Computed values

r²SCAN with HSE06 band edges predicts that a native arsenic interstitial in Ba₃As₂P₄O₁₆ (space group C2/c, No. 15) (remark: further charges may be stable) has a unpaired electrons (charge +3) of 0.00, a unpaired electrons (charge +2) of 1, a unpaired electrons (charge +1) of 0.00, a unpaired electrons (charge 0) of 1, a unpaired electrons (charge -1) of 0.00 and a unpaired electrons (charge -3) of 0.00.
r²SCAN+rVV10 with HSE06 band edges predicts that an oxygen substitutional on tellurium in RhGeTe₃ (space group R3̄, No. 148) has a unpaired electrons (charge 0) of 0.00 and a unpaired electrons (charge -1) of 1.
r²SCAN+rVV10 with HSE06 band edges predicts that interstitial H in Nb2SiTe4 (space group P21/c) has a unpaired electrons (charge +1) of 0.00 and a unpaired electrons (charge 0) of 1.
r²SCAN+rVV10 with HSE06 band edges gives a fluorine substitutional on selenium in CsAs₂Se₃ (space group Pnma, No. 62) (8d: 0.12, 0.51, 0.34) a unpaired electrons (charge +1) of 0.00, a unpaired electrons (charge 0) of 1 and a unpaired electrons (charge -1) of 0.00.